Simulation summary

## Ti2NbC3 (P-3m1)
r2SCAN results
elastic shear modulus: 207 GPa
modulus of elasticity in tension: 499 GPa

## CuGaTeS (Cc)
HSE06 results
computed E_g (direct): 1.62 eV
computed E_gap with SO coupling: 1.55 eV

## SrAg6O4 (Pnna)
r2SCAN results
magnetic moment: 0.00 μB/atom

## Na2Ti2Sb2O (I4/mmm)
r²SCAN+rVV10 results
{001} Wulff area fraction: 50.5 %

## HgCdTe2 (P-4m2), P at an interstitial site (P_i)
the study of a defect (r²SCAN+rVV10, against HSE06's band edges) results
defect formation energy for a midgap Fermi level, minimized over the allowed atomic chemical potentials: 2.38 eV
energy to form the interstitial from its elemental reservoir at a mid-gap Fermi level: 2.38 eV

## MnOCl (P21/m)
r²SCAN+rVV10 results
B_0: 41 GPa

## La2InO2 (I4/mmm)
r2SCAN results
formation energy per atom: -2.66 eV atom⁻¹

## La2InSi2 (P4/mbm)
r²SCAN+rVV10 results
density ρ: 5.92 g/cm3
ΔE vs. competing phases: 15 meV atom⁻¹
cohesive energy per atom: 4.91 eV atom⁻¹
D(E_F): 0.44 per eV per atom

## (111) TaRu2 surface (Pnma)
r2SCAN results
E_surf: 2.96 J m⁻²

## SrGa2As2 (R-3m)
r²SCAN+rVV10 results
formation energy per atom: -0.78 eV atom⁻¹

## (100) ErCu4Ag surface (F-43m)
r²SCAN+rVV10 results
E_surf: 1.87 J m⁻²

## Cd2Si2SbAs3 (C2)
r²SCAN+rVV10 results
computed band gap: 0.78 eV

## Y2Cr2O7 (Fd-3m)
r2SCAN results
elastic shear modulus: 96 GPa
modulus of elasticity in tension: 250 GPa

## PbMn15O4F24 (Cm)
r²SCAN+U results
maximum magnetic moment on an individual atom: 4.22 μ_B
magnetization: 0.00 T
FM stabilisation energy against the most favourable competing order: -23 meV per magnetic atom

## Nb5N6 (P63/mcm)
HSE06 results
computed band gap: 0.00 eV

## MnPt5As (P4/mmm)
r2SCAN results
formation energy per atom: -0.43 eV atom⁻¹